First-principles data

r2SCAN predicts that the Cr-Ni-Pd compound CrNi2Pd6 (space group Fmmm, orthorhombic) has a resistivity times mean free path along worst axis of 9.66 ×10⁻¹⁶ Ω m² and a spin polarisation of current of -10 %.

r2SCAN gives the Ag-In-Ga compound Ag10In6Ga (space group P-31m, trigonal) an electrons per atom (filled shells, Ag 4d) of 9.8, a band centre from the Fermi level (filled shells, Ag 4d) of -5.33 eV, an electrons per atom (filled shells, In 5s) of 1.3, a band centre from the Fermi level (filled shells, In 5s) of -5.98 eV, an electrons per atom (filled shells, In 5p) of 2.4 and a band centre from the Fermi level (filled shells, In 5p) of -3.59 eV.

r²SCAN+U+rVV10 gives MoOBr3 (space group P21/c) an electron density of states mass of 5.3 m_e, an effective density of conduction states at 300 K of 3e+20 per cm³, a distance to the next conduction band of its spin of 0.07 eV, a hole mass of 4.8 m_e, a hole density of states mass of 11 m_e and an effective density of valence states at 300 K of 8.6e+20 per cm³.

r2SCAN gives Sr2InSn5 (space group Immm) an electrons per atom (filled shells, Sn 5p) of 2.8 and a band centre from the Fermi level (filled shells, Sn 5p) of -2.60 eV.

r2SCAN gives the Ta-Nb-W compound Ta2Nb4W (space group P-1, triclinic) a resistivity times mean free path along worst axis of 6.45 ×10⁻¹⁶ Ω m².

r2SCAN predicts that the Ba-Zn-Al compound BaZn2Al2 (space group I4/mmm, tetragonal) has a mean interband ε2 from 800 to 2500 nm of 22.

r²SCAN+U shifted to the HSE06 gap gives Na2Li2NiTeO6 (space group C2, monoclinic) a refractive index at 589 nm (perpendicular to the ab plane) of 1.79, a refractive index at 589 nm (along b) of 1.82 and a refractive index at 589 nm (at 3° from a) of 1.84.

r²SCAN+U+rVV10 predicts that TlZnCrCl6 (thallium zinc chromium chloride) (space group P312, trigonal) has a hole mass (in the ab plane) of 2.0 m_e and a hole mass (along c) of 0.83 m_e.